Calculated properties

The (11$\bar{2}$0) face of RbNdS$_{2}$ in R$\bar{3}$m, #166 (4.1 Å thick film) was studied in MGGAC, where its electron affinity equals 2.44 eV.

Within HSE06, a thin film exposing the (001) face of InI$_{2}$ (indium(II) iodide) (with a thickness of about 11 Å) is found to have an electron affinity of 3.82 eV.

The (100) face of KBiO$_{2}$ in C2/c, #15 (15.9 Å thick film) was studied in TPSS, where its electron affinity equals 3.07 eV.

Within PBEsol, the (0001) face of hexagonal lanthanum(III) bromide (11.1 Å thick film) is found to have an electron affinity of 3.42 eV.

Within N12-SX, the (110) face of Ba$_{4}$PbAt$_{4}$ in C2/m, #12 (9.6 Å thick film) is found to have an electron affinity of 2.07 eV.

Within HSE06+D3(BJ), a free-standing 2D crystal of Hf$_{2}$VSnS$_{8}$ in P2/m, #10 (1 layer thick) is found to have an electron affinity of 5.93 eV.

Within HSE06, the (110) face of Sr$_{2}$HgAsSb in Cmc2$_{1}$, #36 (8.8 Å thick film) is found to have an electron affinity of 2.09 eV.

The (010) surface of InSb2Se in P-1 (13.9 Å film) was studied in HSE06, where its electron affinity equals 3.79 eV.

Within SCAN, a free-standing 2D crystal of ordered Hf$_{0.5}$Ti$_{0.5}$Se$_{2}$ is found to have an electron affinity of 5.38 eV.

Within HSE06, a thin film exposing the (110) face of CsSnS$_{3}$ (with a thickness of about 7 Å) is found to have an electron affinity of 2.66 eV.

Within HSE06, the (010) face of YSeO$_{3}$F in P2$_{1}$/m, #11 (10.5 Å thick film) is found to have an electron affinity of 2.12 eV.

The (11$\bar{2}$0) face of FrCrSe$_{2}$ in R3m, #160 (7.7 Å thick film) was studied in r2SCAN, where its electron affinity equals 2.21 eV.

The (100) face of Rb$_{2}$PdH$_{4}$ in P4$_{2}$/mnm, #136 (11.6 Å thick film) was studied in r2SCAN, where its electron affinity equals 1.33 eV.

The (11-20) surface of CsAcS2 in R-3m (11.1 Å film) was studied in HSE06, where its electron affinity equals 1.44 eV.

Measurements on V2O5 (Pmmn) find an electron affinity of 6.46 eV. Within r²SCAN+D3(BJ), the (100) face of alpha-vanadium(V) oxide in Pmmn, #59 (7.1 Å thick film) is found to have an electron affinity of 5.71 eV.

A free-standing 2D crystal of In$_{2}$S$_{3}$ (indium(III) sulfide) in Pbam, #55 (1 layer thick) was studied in r²SCAN+D3(BJ)-ATM, where its electron affinity equals 4.30 eV.